Mn3Sb4N4H10O2S8(100) surface in P-1, top layer SbH2S, then H, from the bulk band edges by HSE06 -> ionization energy 5.22 eV
Al2Ga9Y3(100) surface in Immm, top layer Al2Ga9Y3, then Al2Ga9Y3 by r²SCAN -> E_surf 0.89 J m-2
In2CdGeAs4(110) surface in I-42m, top layer CdGeAs2, then As, from the bulk band edges by HSE06 -> ionization energy 5.26 eV
polar orthorhombic hafnia in Pca21, aluminum–vacancy complex (Al_Hf–V_O) by HSE06 (remark: the host may rearrange around Al_Hf(+1)) -> binding energy of the complex (positive = bound) for Fermi level at the host's own trapped hole's level 0.69 eV
CaRu2Al10 in Cmcm, (111) surface, ending in half a plane of Ru over Al by r²SCAN -> E_surf 1.68 J m-2
Al9Sr5(01-12) surface in R-3m, top layer Sr, then Al and Sr by r²SCAN -> isotropic surface stress f (tensile positive) 1.2 N/m
BiMgSr2Sb in Cmc21, lithium on the magnesium site (Li_Mg), in the growth environment that most promotes this defect by r²SCAN+rVV10 with HSE06 band edges -> formation energy with the Fermi level at midgap 0.20 eV
bixbyite In2O3 in Ia-3, N on O's site next to a vacancy of In by HSE06 (remark: shallow levels aren't counted) -> maximum stable charge 4 e, most negative thermodynamically stable charge state 0 e
1T-hafnium ditelluride, Sn in dilute solid solution by r²SCAN+rVV10 (remark: it replaces Hf) -> ΔH_soln (at solute saturation) 0.54 eV, volume change 6.8 Å³ per solute atom
ScTeSe in Cmcm by r²SCAN+rVV10 -> V/N 26.5 Å³/atom
sodium triniobate(011) surface in Ibam, top layer O, then O, from the bulk band edges by HSE06 -> ionization energy 9.09 eV
WCu2O4(010) surface in P-1, top layer a half layer of O, then a half layer of O and CuW, from the bulk band edges by HSE06 -> E_vac − E_CBM 4.42 eV